Computed values

formula & system & functional & remark & result \\
\hline
α-cristobalite SiO₂(101) surface with 4.9 single silanol groups per nm² & N atom (in C16H41HfN4; bonded to 2 C and Hf; N-C 1.46 Å, N-Hf 2.11 Å) of reacted Hf(NEt2)4 (turned into C16H41HfN4 (with H from the slab, on O)), adsorbate coverage of 0.61 per nm² & r²SCAN ΔSCF on r²SCAN+rVV10 geometries & its lab check passed, but had no case like this; other products may be lower & N 1s core-electron binding energy (CEBE) from the adsorbate-free substrate's vacuum level on a scale anchored to one measured line 402.02 eV \\
hydroxylated monoclinic HfO2(-111), with 2.3 terminal OH and 2.3 bridging OH per nm² & N atom (in C10H24MoN3; bonded to C and Mo, and to Hf of the surface) of the adsorbed product of the step O-H* + Mo(NtBu)2(NMe2)2 → O-Mo(NtBu)2(NMe2)* + HNMe2, coverage 0.76 per nm² & r²SCAN ΔSCF on r²SCAN+rVV10 geometries & its lab check passed, but had no case like this; the product may have lower forms & N 1s core-electron binding energy (CEBE) from the adsorbate-free substrate's vacuum level on a scale anchored to one measured line 401.91 eV \\
Ru(0001), with a full layer of H in fcc hollows & N atom (bonded to H, 2 C and Zr) of intact adsorbed Zr(NMe2)4, coverage 0.99 per nm² & PBEsol ΔSCF on r²SCAN+rVV10 geometries & its lab check passed, but had no case like this; partly dissociated, with a bond stretched by over 18%; a bond of the surface opens & N 1s core-level binding energy (CLBE, Fermi-level reference, aligned to one measured peak) 399.25 eV \\
β-Si₃N₄(0001) surface with 6.0 NH₂ and 6.0 NH groups per nm² & surface N atom (bonded to H and Si, and to Si of the adsorbate; donating an H bond to N; level with the adsorbate-free surface's top heavy atom) beside the adsorbed product of the step N-H* + Si(nPr)Cl3 → N-Si(nPr)Cl2* + HCl, adsorbate coverage of 0.67 per nm² & HSE06 ΔSCF on r²SCAN+rVV10 geometries & its lab check passed, but had no case like this; the product may have lower forms & N 1s core-electron binding energy (CEBE) from the adsorbate-free substrate's vacuum level on a scale anchored to one measured line 401.55 eV; N 1s BE shift from the substrate signal 1.11 eV \\
pristine molybdenum (110) substrate & N atom (bonded to N and O, and to 2 Mo of the surface) of intact adsorbed N2O, adsorbate coverage of 0.89 per nm² & PBEsol ΔSCF on r²SCAN+rVV10 geometries & at best metastable, as a reacted form is lower & N 1s core-level binding energy (CLBE, Fermi-level reference, aligned to one measured peak) 400.07 eV \\
pristine iridium (111) substrate & N atom (in C6H14NSi; bonded to 2 C and Si) of reacted SiH3(NiPr2) (split into C6H14NSi (on Ir) and 3 × H (on Ir)), adsorbate coverage of 0.98 per nm² & RPBE ΔSCF on r²SCAN+rVV10 geometries & its lab check passed, but had no case like this; other products may be lower & N 1s core-level binding energy (CLBE, Fermi-level reference, aligned to one measured peak) 398.00 eV \\
amorphous InGaZnO₄ with a surface OH density of 6.9 nm⁻² & N atom (bonded to 2 C and Zr; accepting an H bond from O; one of 3 alike) of intact adsorbed Zr(NMe2)4, adsorbate coverage of 0.86 per nm² & PBEsol ΔSCF on r²SCAN+rVV10 geometries & its lab check passed, but had no case like this; one small patch, and a learned potential made the glass; the surface is metastable, as it has a lower form; at best metastable, as a reacted form is lower & N 1s core-electron binding energy (CEBE) from the adsorbate-free substrate's vacuum level on a scale anchored to one measured line 402.77 eV \\
Cl–Si(100)(2×1) with one Si–Cl bond per dimer atom & N atom (bonded to H and 2 C) of intact adsorbed imidazole, adsorbate coverage of 0.85 per nm² & HSE06 ΔSCF on r²SCAN+rVV10 geometries & a bond of the surface opens; less sure, as electrons probably drifted into a level that the hole pulls down & N 1s core-electron binding energy (CEBE) from the adsorbate-free substrate's vacuum level on a scale anchored to one measured line 407.54 eV \\
m-phase HfO₂(010) film between TiN(001) contacts & added N atom (bonded to 4 Hf at 2.09 to 2.33 Å; 4.3 Å into the monoclinic HfO2(010) from the electrode's outer plane) at N on O's site (4.3 Å into the monoclinic HfO2(010) from the electrode's outer plane) in a stack & PBEsol ΔSCF on r²SCAN geometries & atoms' shifts narrowly missed their lab check; one small model of the interface; the stack has a lower, rebuilt form; includes a wider rearrangement of the stack & N 1s core-electron binding energy (CEBE) from the Fermi level, with one-line calibration to experiment 396.76 eV; N 1s binding energy shift with respect to the average peak position within the electrode without the defect -0.50 eV; initial-state N 1s CLS vs. the mean electrode-interior line without the defect -0.98 eV; total minus initial-state N 1s core-level shift, both measured from the mean line inside the electrode in the defect-free model 0.48 eV \\
pristine copper (111) substrate & N atom (bonded to 2 H and N, and to Cu of the surface) of intact adsorbed Me2NNH2, adsorbate coverage of 1.14 per nm² & RPBE ΔSCF on r²SCAN+rVV10 geometries & its lab check passed, but had no case like this & N 1s core-level binding energy (CLBE, Fermi-level reference, aligned to one measured peak) 400.75 eV \\